{"formula": "TlCoF3", "sg": "Pm-3m", "xc": "r2SCAN+U shifted to the HSE06 gap", "onset of direct absorption at 10 per μm [eV]": 5.34, "direct absorption at 589 nm [per μm]": 0.00, "efficiency of an ideal solar cell 0.5 μm thick by direct absorption [%]": 0.0}
{"formula": "cubic Na2PdH6", "sg": "Fm-3m, #225", "xc": "r2SCAN shifted to the HSE06 gap", "onset of direct absorption at 10 per μm [eV]": 4.77, "direct absorption at 589 nm [per μm]": 0.00, "efficiency of an ideal solar cell 0.5 μm thick by direct absorption [%]": 0.0}
{"formula": "cubic lithium tantalate", "sg": "P2_13, #198", "xc": "r2SCAN shifted to the HSE06 gap", "onset of direct absorption at 10 per μm [eV]": 5.42, "direct absorption at 589 nm [per μm]": 0.00, "efficiency of an ideal solar cell 0.5 μm thick by direct absorption [%]": 0.0}
{"formula": "NaGdFeH6", "sg": "F-43m", "xc": "r2SCAN shifted to the HSE06 gap", "onset of direct absorption at 10 per μm [eV]": 4.48, "direct absorption at 589 nm [per μm]": 0.00, "efficiency of an ideal solar cell 0.5 μm thick by direct absorption [%]": 0.1}
{"formula": "cubic barium chloride", "xc": "r2SCAN+rVV10 shifted to the HSE06 gap", "onset of direct absorption at 10 per μm [eV]": 7.52, "direct absorption at 589 nm [per μm]": 0.00, "efficiency of an ideal solar cell 0.5 μm thick by direct absorption [%]": 0.0}
{"formula": "cubic perovskite cesium calcium bromide", "sg": "Pm-3m, #221", "xc": "r2SCAN+rVV10 shifted to the HSE06 gap", "onset of direct absorption at 10 per μm [eV]": 6.26, "direct absorption at 589 nm [per μm]": 0.00, "efficiency of an ideal solar cell 0.5 μm thick by direct absorption [%]": 0.0}
{"formula": "cubic Rb4U3NbO12", "sg": "Im-3m, #229", "xc": "r2SCAN+U shifted to the HSE06 gap", "onset of direct absorption at 10 per μm [eV]": 4.67, "direct absorption at 589 nm [per μm]": 0.00, "efficiency of an ideal solar cell 0.5 μm thick by direct absorption [%]": 0.1}
{"formula": "ZrTe3O8", "sg": "Ia-3", "xc": "r2SCAN shifted to the HSE06 gap", "onset of direct absorption at 10 per μm [eV]": 5.31, "direct absorption at 589 nm [per μm]": 0.00, "efficiency of an ideal solar cell 0.5 μm thick by direct absorption [%]": 0.0}
{"formula": "cubic Y3Al5S12", "sg": "Ia-3d, #230", "xc": "r2SCAN shifted to the HSE06 gap", "onset of direct absorption at 10 per μm [eV]": 4.00, "direct absorption at 589 nm [per μm]": 0.00, "efficiency of an ideal solar cell 0.5 μm thick by direct absorption [%]": 1.3}
{"formula": "cubic Rb2KRhH6", "sg": "Fm-3m, #225", "xc": "r2SCAN shifted to the HSE06 gap", "onset of direct absorption at 10 per μm [eV]": 5.43, "direct absorption at 589 nm [per μm]": 0.00, "efficiency of an ideal solar cell 0.5 μm thick by direct absorption [%]": 0.0}
{"formula": "cubic Cs2TlIrCl6", "sg": "Fm-3m, #225", "xc": "r2SCAN shifted to the HSE06 gap + SOC", "onset of direct absorption at 10 per μm [eV]": 4.06, "direct absorption at 589 nm [per μm]": 0.00, "efficiency of an ideal solar cell 0.5 μm thick by direct absorption [%]": 3.0}
{"formula": "cubic NaBaTiNbO6", "sg": "F-43m, #216", "xc": "r2SCAN shifted to the HSE06 gap", "onset of direct absorption at 10 per μm [eV]": 3.80, "direct absorption at 589 nm [per μm]": 0.00, "efficiency of an ideal solar cell 0.5 μm thick by direct absorption [%]": 1.7}